First-principles data

Task: estimate the r2SCAN+D4 result for CuAgI2 (space group No. 122).
Answer: magnetic moment 0.00 μ_B/atom